DFT results

DD-PBE0 on HSE06 geometries gives Cl on C's site next to Sc on Si's site in 4H-SiC [P63mc] (4H polytype, charge +1, spin 1/2, on the quasi-cubic site of C and the quasi-cubic site of Si, about Cs symmetry, nucleus: Si with 4 C at 1.88 to 1.90 Å, 3.31 Å from the atom with the most spin) a net spin on the atom (in its Voronoi cell) of 0.019 electrons. DD-PBE0 on HSE06 geometries gives the Ti_Hf defect in ferroelectric orthorhombic hafnium oxide (charge +1, spin 1/2, about C1 symmetry, nucleus: Hf with 7 O at 2.02 to 2.22 Å, 3.16 Å from the atom with the most spin) (remark: a lower, rearranged state exists; the electron may be partly the host's own) a net spin on the atom (in its Voronoi cell) of -0.005 electrons. PBEsol on HSE06 geometries predicts that the In_Si–Coᵢ pair in silicon (Si) (charge 0, spin 1, about C3v symmetry, nucleus: Si with 4 Si at 2.33 to 2.39 Å and 1 Co at 2.46 Å, 2.46 Å from the atom with the most spin, mean of 3 alike) has a net spin on the atom (in its Voronoi cell) of 0.021 electrons. r2SCAN on HSE06 geometries gives the La_Zr–W_Hf pair in ordered Hf₀.₅Zr₀.₅O₂ [Pc, #7] (polar orthorhombic phase, Hf and Zr in alternate (001) planes, charge -2, spin 3/2, about C1 symmetry, nucleus: Zr with 7 O at 2.05 to 2.22 Å, 3.48 Å from the atom with the most spin) a net spin on the atom (in its Voronoi cell) of 0.013 electrons. hybrid DFT (HSE06) gives the Hf_Si–Oᵢ pair in β-silicon nitride (charge -1, spin 1/2, about C1 symmetry, nucleus: Hf with 4 N at 1.99 to 2.08 Å and 1 O at 2.04 Å, part of the defect, 2.04 Å from the atom with the most spin) (remark: this charge is never the stable one) a net spin on the atom (in its Voronoi cell) of -0.013 electrons, a net s spin on the atom (in its PAW sphere) of -0.001 electrons and a net d spin on the atom (in its PAW sphere) of -0.013 electrons. PBEsol on HSE06 geometries gives the C_N–Ti_Al pair in aluminum nitride (AlN) (charge +1, spin 1/2, about C3v symmetry, nucleus: Al with 4 N at 1.89 to 1.90 Å, 4.32 Å from the atom with the most spin, mean of 6 alike) a net spin on the atom (in its Voronoi cell) of 0.002 electrons. r2SCAN on HSE06 geometries gives the Ta_Ga defect in gallium phosphide (GaP) (charge 0, spin 1, about Td symmetry, nucleus: P with 4 Ga at 2.35 to 2.36 Å, 5.96 Å from the atom with the most spin, mean of 12 alike) a net spin on the atom (in its Voronoi cell) of 0.006 electrons. DD-PBE0 on HSE06 geometries predicts that the F_O–Hf_La pair in hexagonal lanthanum oxide (charge -1, spin 1/2, on the O site with 6 La at a mean 2.73 Å, about C1 symmetry, nucleus: La with 7 O at 2.30 to 2.90 Å, 3.7 Å from the atom with the most spin) (remark: the cell is far too small for this state) has a net spin on the atom (in its Voronoi cell) of 0.093 electrons. r2SCAN on HSE06 geometries predicts that the Nb_Si defect in zinc-blende Si₀.₅Ge₀.₅ (an ordered alloy, charge 0, spin 1/2, about D2d symmetry, nucleus: Si with 4 Ge at 2.39 to 2.40 Å, 3.97 Å from the atom with the most spin, mean of 8 alike) has a net spin on the atom (in its Voronoi cell) of 0.013 electrons. hybrid DFT (HSE06) predicts that the Mn_Hf defect in hafnium silicate (HfSiO₄) [I4₁/amd, #141] (charge +2, spin 5/2, about Cs symmetry, nucleus: Si with 4 O at 1.60 to 1.66 Å, 2.64 Å from the atom with the most spin) has a net spin on the atom (in its Voronoi cell) of 0.004 electrons, a net s spin on the atom (in its PAW sphere) of 0.002 electrons, a net p spin on the atom (in its PAW sphere) of 0.003 electrons and a net d spin on the atom (in its PAW sphere) of 0.001 electrons. r2SCAN on HSE06 geometries gives C on Ge's site next to a vacancy of Ge in diamond-cubic Ge [Fd-3m] (at the measured lattice, charge -2, spin 1, about Cs symmetry, nucleus: Ge with 4 Ge at 2.44 to 2.48 Å, 3.55 Å from the atom with the most spin, mean of 2 alike) a net spin on the atom (in its Voronoi cell) of 0.043 electrons. DD-PBE0 on HSE06 geometries predicts that N on O's site next to N on O's site in cubic Y2O3 [Ia-3] (charge +1, spin 1/2, about C2 symmetry, nucleus: Y with 5 O at 2.23 to 2.30 Å and 1 N at 2.46 Å, 2.46 Å from the atom with the most spin, mean of 4 alike) has a net spin on the atom (in its Voronoi cell) of 0.022 electrons.